[transition-state theory on HSE06-D3(BJ)//r2SCAN+rVV10 (no better than guessing on published processes)] (2×1)-reconstructed Si(100) with each dimer atom capped by a single H compared with amorphous SiO₂ bearing 4.1 OH/nm², initial uptake of HfCl4 after the inhibitor (dimethylamino)trimethylsilane (100 Pa; a full layer wherever it stays), precursor partial pressure 10 Pa (remark: r2SCAN+rVV10 missed its lab check on sticking probabilities; first steps on ideal surfaces, not a film's selectivity; one patch of a glass that a learned potential made; the limits are for a further step that takes 1 s or no time; the slab has a lower form; this approach missed its lab check on selectivity; uptake on SiO2 may be too high): lower limit on log10 of the uptake rate on H-terminated Si normalized to that on SiO₂ at 150 °C = -2.6, lower limit on log10 of the uptake rate on H-terminated Si normalized to that on SiO₂ at 250 °C = -1.9, upper limit at 150 °C of log10(uptake rate on H-terminated Si / uptake rate on SiO₂) = 3.2, upper limit at 250 °C of log10(uptake rate on H-terminated Si / uptake rate on SiO₂) = 2.7